According to optB88-vdW, the (001) surface plane of rock-salt ScN (13.6 Å thin film) (remark: doubtful: it includes the strain energy of another functional's geometry) has a surface energy σ of 1.54 J/m2. According to SevenNet-0 (machine-learned potential), the (10-10) surface plane of 2H-ZnSe (10.3 Å thin film) has a surface energy σ of 0.31 J/m2. In the lab, ZnSe (F-43m) shows a surface energy of 0.6 J/m² ((110) face, fracture energy, fracture experiments). According to PET-MAD-S 1.6 (machine-learned potential), the (11-20) surface plane of rhombohedral TaCu (R-3m) (6.9 Å thin film) has a surface energy σ of 2.00 J/m2. According to PW91, the (110) surface plane of hawleyite (CdS) (6.2 Å thin film) (remark: doubtful: it includes the strain energy of another functional's geometry) has a surface energy σ of 0.39 J/m2. According to PBE, the (100) surface of VCoCu (I4mm) (7.5 Å film) has a surface energy σ of 2.48 J/m2. At the CHGNet 0.3.0 (machine-learned potential) level, the (110) surface of zinc-blende InP (F-43m) (10.4 Å film) shows a surface energy σ of 0.20 J/m2. When the (110) surface of InP (F-43m) is measured, the surface energy is 0.86 J/m² ((110) face, fracture surface energy). According to CHGNet 0.3.0 (machine-learned potential), the (010) surface of GaAl3N4 (Cm) (6.3 Å film) has a surface energy σ of 1.51 J/m2. At the PBEsol level, the (100) surface plane of monoclinic AlNbO4 (17.4 Å thin film) shows a surface energy σ of 1.48 J/m2. At the PBE level, the (100) surface of Cd3SSeTe (Imm2) (4.4 Å film) shows a surface energy σ of 0.20 J/m2. At the r²SCAN level, the (0001) surface plane of hcp Ir (15.6 Å thin film) (remark: doubtful: it includes the strain energy of another functional's geometry) shows a surface energy σ of 2.34 J/m2. At the SevenNet-l3i5 (machine-learned potential) level, the (10-10) surface plane of trigonal Ni2Ge3 (P-3m1) (3.5 Å thin film) shows a surface energy σ of 0.97 J/m2. At the r2SCAN+D3(BJ) level, the (110) surface of CsCl-type LiAg (Pm-3m) (11.1 Å film) shows a surface energy σ of 0.98 J/m2.